Computed values

self-trapped holes (a peroxide at charge +2) in amorphous InGaZnO4, on atoms within a few Å of an O site at the top of the valence band, originally bonded to Ga at 1.79 Å, Zn at 1.90 Å, Zn at 2.05 Å; r²SCAN (remark: a learned potential made the glass; not checked against measurements, and a related check on crystals missed; one site in one model; the holes would rather be in the valence band); transition level below conduction band (+2/0) 1.45 eV; transition level above valence band (+2/0) -0.19 eV
H_i in a-In-Ga-Zn-O (In:Ga:Zn = 1:3:6), model 3 (154 atoms/cell); r²SCAN (remark: a learned potential made the glass; not checked against measurements; the RPA puts such levels lower in energy); transition level below conduction band (+1/-1, between each charge's most stable site, counting only the hydride at -1) -0.76 eV; transition level below conduction band (+1/-1, between each charge's most stable site) -0.76 eV
N_O defect in a-In-Ga-Zn-O with a cation ratio of In:Ga:Zn = 1:2:1, O site, original bond lengths 1.99 Å (Zn), 2.16 Å (In), 2.18 Å (Ga), 2.23 Å (In); r²SCAN (remark: a learned potential made the glass; not checked against measurements, and a related check on crystals missed; the RPA puts such levels lower in energy; one site in one model); transition level below conduction band (+1/-1) 1.06 eV